First-principles data

[HISS] an O vacancy near the interface of amorphous Al2O3 on bixbyite In2O3(001), 1.1 Å into the amorphous Al2O3 from interface 2, at a site bonded to 3 Al + 1 In (remark: one site in one model; one charge is only metastable; a nearby site is lower; a lower state of another sort isn't counted; not converged with the cell's size; a lower structure may be missing; the same calculation in HSE06 missed its lab check): transition level above valence band of bixbyite In2O3 (+2/0) = 4.56 eV